DFT results

r2SCAN+U gives MnMo<sub>11</sub>O<sub>48</sub>Ta<sub>12</sub> (space group Fmmm) a density ρ of 7.83 g cm⁻³ and a formation energy with respect to competing phases of 37 meV per atom.